[WC] CaF2-type PtAl2, with the lattice vectors of PtGa2: density of states within about 0.2 eV of the Fermi level = 0.397 states/eV per atom, mean Fermi velocity = 9.946 10⁵ m/s
[DFT (r2SCAN)] TaTiSi2 (Cmmm) (remark: doubtful): density of states within about 0.2 eV of the Fermi level = 0.488 states/eV per atom
[DFT (LDA)] TiS2 (P-3m1), uniaxial strain ∥ [1-100]: +2.4% (remark: doubtful): density of states within about 0.2 eV of the Fermi level = 0.199 states/eV per atom
[PBE+D3(BJ)] ordered InAs0.25Sb0.75 (Amm2), with the lattice vectors of Ga4AsSb3 (remark: doubtful): density of states within about 0.2 eV of the Fermi level = 0.022 states/eV per atom